DFT results

MnCu3Al6 [P3m1], (11-20) surface, 4.1 Å film | HSE12s (remark: doubtful) | electronic DOS in a window of about ±0.2 eV centered on the Fermi energy 0.279 states/eV per atom
LaPdSn [#189], (101̄0) facet, 13.1 Å thick film | PBEsol | electronic DOS in a window of about ±0.2 eV centered on the Fermi energy 0.519 states/eV per atom